Computed values

Fe2Co3Ga in P4/mmm; DFT (PBEsol); near-Fermi-level density of states (DOS, window half-width ≈ 0.4 eV): 0.561 states/eV per atom; spin polarization near the Fermi level: -32.22 %; maximum site-projected spin moment: 2.823 Bohr magnetons
B3C6PN2 in P1, sulfur-on-nitrogen substitution (site 2 of 2), 1 of 8 replaced; SevenNet-l3i5 (machine-learned potential); substitution energy E_sub: 2.13 eV
CdHg2Zn2Te5 in Cm, (010) surface, 4.4 Å film; DFT-LDA; surface energy σ: 0.28 J/m^2
Sc2CO (11-20) in P-6m2, t_film = 7.5 Å; DFT (PBEsol); electron affinity χ: 2.67 eV
Ga3Al2P5 in Cm, neutral phosphorus vacancy defect (site 2 of 5), 30-atom host supercell, chemical potentials taken from the elemental phases; PET-OMat-S (machine-learned potential); defect formation energy: 3.85 eV
zinc-blende InP in F-43m, (110) surface, 10.5 Å film; DFT (PBEsol); electron affinity χ: 4.21 eV [expt.: electron affinity = 4.38 eV (single crystal, (110) face, photoelectric threshold minus gap)]
K2MgMnF6 in C2/m, (110) surface, 12.4 Å film; DFT (PBE); electron affinity χ: 1.27 eV
InGa2P2Sb (11-20) in P3m1, t_film = 8.1 Å; revPBE; electron affinity χ: 3.73 eV
K2PtH4 in I4/mmm; DFT (PBEsol); lattice constant a: 5.669 angstrom; c-axis lattice parameter: 7.658 angstrom
antifluorite Rb2S (111) in Fm-3m, t_film = 13.6 Å; r2SCAN meta-GGA; E_vac − E_VBM: 3.00 eV
SnSi3C2Ge2 in P3m1, Sb substituting for Sn, 1 in 4; DFT (PBE) (remark: doubtful: it includes the strain energy of another functional's geometry); substitution energy E_sub: 1.32 eV
Mn2CdSi in P4/mmm; DFT (PBE); near-Fermi-level density of states (DOS, window half-width ≈ 0.2 eV): 0.545 states/eV per atom; average electron speed at the Fermi level: 3.894 10⁵ m/s; spin polarization near the Fermi level: -37.58 %; maximum site-projected spin moment: 2.246 Bohr magnetons
Na2TaNbO6 in C2; DFT-LDA; calculated maximum gap around the Fermi energy: 3.762 eV; calculated energy gap between occupied and unoccupied states: 3.762 eV
TaCo2Ag in P4/mmm; MACE-MPA-0 (machine-learned potential); Hill shear modulus: 81.49 GPa; Hill-averaged Young's modulus: 216.3 GPa; c11: 302.6 GPa; c12: 115.7 GPa; c13: 194.9 GPa; c33: 279.7 GPa
TiTaCN in R3m, (11-20) surface, 9.2 Å film; r2SCAN meta-GGA; surface energy σ: 3.10 J/m^2
Y3InPN3 in P4/mmm; r2SCAN meta-GGA; calculated density: 5.709 g/cc; mean nearest-neighbour (NN) spacing: 2.458 angstrom; lattice constant a: 5.186 angstrom; c-axis lattice parameter: 4.915 angstrom; mean N–neighbor distance (6 nearest neighbors): 2.548 angstrom; mean P–neighbor distance (6 nearest neighbors): 2.548 angstrom
ZrSi5N8 in I-4, bismuth-on-silicon substitution (site 1 of 2), 1 of 10 replaced; DFT (PBE); c-axis lattice parameter: 6.787 angstrom; mean distance between the dopant and its 4 nearest neighbours: 2.232 angstrom; change in cell volume per atom: 4.440 %
rock-salt LaP in Fm-3m, (001) surface, 9.1 Å film; WC (remark: doubtful); near-Fermi-level density of states (DOS, window half-width ≈ 0.2 eV): 0.051 states/eV per atom
Ti2WSi6 in C2/m; DFT (PBEsol); lattice constant a: 8.687 angstrom; b lattice parameter: 3.130 angstrom; c-axis lattice parameter: 9.781 angstrom; calculated density: 6.033 g/cc; mean nearest-neighbour (NN) spacing: 2.614 angstrom; lattice angle β of the conventional cell: 112.0 deg
PdTe2 in P-3m1, -1% biaxial strain in the (0001) plane; DFT (PBEsol); lattice constant a: 3.998 angstrom; c-axis lattice parameter: 5.135 angstrom [expt.: unstrained PdTe2 (Cd(OH)2 type, P-3m1): a = 4.037, c = 5.126 Å (293 K, X-ray powder diffraction)]
Ga4AlPAs4 in P1; DFT (PBE); lattice constant a: 4.025 angstrom; b lattice parameter: 4.027 angstrom; c-axis lattice parameter: 16.60 angstrom
GaScO3 in R-3; DFT (PBEsol); calculated density: 5.098 g/cc; mean nearest-neighbour (NN) spacing: 1.968 angstrom; lattice constant a: 5.157 angstrom; c-axis lattice parameter: 13.80 angstrom; mean Sc–neighbor distance (6 nearest neighbors): 2.113 angstrom
WMo (100) in Cmmm, t_film = 7.9 Å; DFT (PBE); surface energy σ: 3.70 J/m^2
CuPt-ordered Ga2PAs (11-20), t_film = 3.9 Å; PW91; electron affinity χ: 3.55 eV
GeSi2N4 (010) in P2_1/m, t_film = 4.4 Å; revPBE; calculated electronic band gap: 0.76 eV
NaLiTaNbO6 in R3; DFT (PBE); electron effective mass m*: 1.11 m_0
Ga8Se5S3 in P3m1, silicon-on-gallium substitution (site 5 of 8), doped with 4.17% silicon; PBE+D3(BJ) (remark: doubtful); total magnetic moment per cell: 0.121 Bohr magnetons; maximum site-projected spin moment: 0.004 Bohr magnetons
Be2ZnCdO4 in Pm; GW (G₀W₀@PBE); calculated electronic band gap: 2.91 eV
Al5PAs4 in R3m; DFT (PBE); c13: 34.80 GPa; c33: 141.0 GPa; c44: 36.41 GPa; Poisson's ratio from the Hill-averaged bulk and shear moduli: 0.254; estimated Vickers hardness (empirical correlation): 6.221 GPa; longitudinal wave speed c_L in a polycrystal: 6.098 km s⁻¹
HfZr in P-6m2; DFT (PBE); E_f: 0.00 eV atom⁻¹
MoFe3 (0001) in P6_3/mmc, t_film = 6.1 Å; DFT (PBEsol); surface energy σ: 3.04 J/m^2
Ga4Se3S in Cm, sheet, 2 layers; rVV10; electron effective mass m*: 0.15 m_0